Calculations on CdPb4S4Se [R3m] (+1.5% uniaxial strain along [11-20]) with HSE06 hybrid DFT yield a calculated band gap of 1.02 eV.
Calculations on Al7Pd2Y3 [R-3m] (+1% uniaxial strain along [0001]) with DFT (PBEsol) yield a volume of 18.6 Å^3/atom.
Calculations on Heusler AlCo2Nb [Fm-3m] with SOGGA yield a calculated band gap of 0.00 eV.
With PET-OMAD-S (machine-learned potential), we obtain for Al5Ni3Pt2 [C2/m] (+1.5% biaxial strain in the (001) plane) a volume of 13.1 Å^3/atom.
With DFT (PBEsol), we obtain for MnFe4Al3 [P4/mmm] (+2% uniaxial strain along [001], other dimensions held) (remark: doubtful: the run may have ended in a false, metastable or unconverged electronic or spin state) a net magnetic moment μ of 0.24 μ_B/atom.
Calculations on wurtzite BP [P63mc] with GFN1-xTB (tight binding) yield an effective mass of electrons of 0.54 m₀. As measured, BP (zincblende, F-43m) has an electron mass of 0.67 m_e (300 K).
With DFT (PBEsol), we obtain for InRhCo2C [P4/mmm] (on the lattice of MgRhCo2C) a calculated band gap of 0.00 eV.
Calculations on MoCr2C [Cmcm] with r2SCAN meta-GGA yield a near-Fermi-level density of states (DOS, window half-width ≈ 0.2 eV) of 0.700 states/eV per atom.